## Rb₃Mg₂NpSe₆ in C2/m
r²SCAN+rVV10 results
band centre from the valence band top (filled shells, Se 4p): -1.48 eV

## BaCeCl5 in C2/c
r²SCAN+U results
band centre from the valence band top (filled shells, Cl 3p): -2.90 eV

## ScAsS in Pnma
DFT (r2SCAN) results
band centre from the valence band top (filled shells, S 3p): -3.30 eV

## KTl2VS4 in Pmn21
r²SCAN+rVV10 results
band centre from the valence band top (filled shells, V 3d): -2.56 eV
electrons per atom (filled shells, S 3p): 4.6
band centre from the valence band top (filled shells, S 3p): -2.19 eV

## BiIBr4 in C2/c
r²SCAN+rVV10 results
band centre from the valence band top (filled shells, Br 4p): -2.10 eV

## K₂MnZr₂Te₆ in C2/m
r²SCAN+rVV10 results
band centre from the valence band top (filled shells, Te 5s): -10.79 eV
electrons per atom (filled shells, Te 5p): 4.7
band centre from the valence band top (filled shells, Te 5p): -2.37 eV

## BaIn₂Se₄ in Fddd
r²SCAN+rVV10 results
band centre from the valence band top (filled shells, Se 4p): -1.54 eV

## CaGa2Te4 in Cccm
r²SCAN+rVV10 results
band centre from the valence band top (filled shells, Te 5p): -2.13 eV

## defect chalcopyrite CdIn₂Te₄ in I4̄
r²SCAN+rVV10 results
band centre from the valence band top (filled shells, Te 5s): -10.71 eV
electrons per atom (filled shells, Te 5p): 4.5
band centre from the valence band top (filled shells, Te 5p): -2.07 eV

## Cs₂SnAs₂ in Ibam
r²SCAN+rVV10 results
band centre from the valence band top (filled shells, As 4s): -9.75 eV
electrons per atom (filled shells, As 4p): 4.1
band centre from the valence band top (filled shells, As 4p): -1.55 eV

## Ag₂Sn₃Br₈ in C2/m
r²SCAN+rVV10 results
band centre from the valence band top (filled shells, Br 4p): -2.60 eV

## GaGeS in R-3m
r²SCAN+rVV10 results
band centre from the valence band top (filled shells, Ge 4p): -3.67 eV
electrons per atom (filled shells, S 3p): 4.5
band centre from the valence band top (filled shells, S 3p): -4.23 eV

## Ba₁₀Sn₅Te₁₄S₆ in Pm
r²SCAN+rVV10 results
band centre from the valence band top (filled shells, Te 5s): -9.96 eV
electrons per atom (filled shells, Te 5p): 4.9
band centre from the valence band top (filled shells, Te 5p): -1.27 eV
electrons per atom (filled shells, S 3p): 5.0
band centre from the valence band top (filled shells, S 3p): -1.90 eV

## RbK₂UTe₄ in P2/m
r²SCAN+rVV10 results
band centre from the valence band top (filled shells, U 5f): -0.90 eV
electrons per atom (filled shells, Te 5s): 1.7
band centre from the valence band top (filled shells, Te 5s): -9.91 eV
electrons per atom (filled shells, Te 5p): 4.7
band centre from the valence band top (filled shells, Te 5p): -1.44 eV

## LaCu₃Se₃ in P3̄1m
DFT (r2SCAN) results
band centre from the valence band top (filled shells, Se 4p): -3.70 eV

## Na₂CeCu₂Se₄ in C2/m
DFT (r2SCAN) results
band centre from the valence band top (filled shells, Se 4p): -2.96 eV